formula  space group  case  functional  remark  result
Hf1 Se4 Ti1  P-3m1  O_i× center, 24-atom cell, from the pure elements  MACE-MPA-0 (machine-learned potential)  doubtful: it includes the strain energy of another functional's geometry  energy of formation -0.95 eV
NiP  Pbca  -  PET-OMat-S (machine-learned potential)  -  ΔEf -0.44 eV/atom
C2 Nb1 Ta1  P-6m2  -  DFT-PBEsol  -  bulk modulus B0 299 GPa
KNaTe  Pnma  (001) surface, 18.5 Å film  rev-vdW-DF2  doubtful: it includes the strain energy of another functional's geometry  surface formation energy 0.36 J m⁻²